DFT results

Sc<sub>10</sub>Ge<sub>3</sub>Sb<sub>3</sub> (#38) was studied in r²SCAN, where its specific surface energy of the easiest face in its most favourable termination equals 0.72 J/m² and its Φ (lowest-energy face, lowest-energy termination) equals 3.88 eV.
Within r²SCAN, Be<sub>2</sub>Nb<sub>2</sub>Ta (#127) is found to have a specific surface energy of the easiest face in its most favourable termination of 2.36 J/m² and a Φ (lowest-energy face, lowest-energy termination) of 4.37 eV.